RhIrNiAl (R3m, #160) | SevenNet-l3i5 (machine-learned potential) | elastic stiffness constant C$_{11}$: 292.1 GPa | elastic stiffness constant C$_{12}$: 268.8 GPa | elastic stiffness constant C$_{13}$: 137.9 GPa | elastic stiffness constant C$_{33}$: 368.3 GPa | elastic stiffness constant C$_{44}$: -3.36 GPa
YGaAlN3 (P3m1) | DFT (PBE) (remark: doubtful: the cell is unstable against strain in DFT) | elastic stiffness constant C$_{11}$: 338.8 GPa | elastic stiffness constant C$_{12}$: 136.0 GPa | elastic stiffness constant C$_{13}$: 82.75 GPa | elastic stiffness constant C$_{33}$: 415.8 GPa | elastic stiffness constant C$_{44}$: 21.15 GPa
Y$_2$Se$_2$Te (I-4m2, #119) | PET-MAD-S 1.6+D3(BJ) (machine-learned potential) | elastic stiffness constant C$_{11}$: 68.02 GPa | elastic stiffness constant C$_{12}$: 32.10 GPa | elastic stiffness constant C$_{13}$: 37.35 GPa | elastic stiffness constant C$_{33}$: 105.8 GPa | elastic stiffness constant C$_{44}$: -14.25 GPa
TaWCo$_6$ (P-6m2, #187) | EAM (force field) | elastic stiffness constant C$_{11}$: 128.0 GPa | elastic stiffness constant C$_{12}$: 388.1 GPa | elastic stiffness constant C$_{13}$: 144.1 GPa | elastic stiffness constant C$_{33}$: 355.1 GPa | elastic stiffness constant C$_{44}$: 47.15 GPa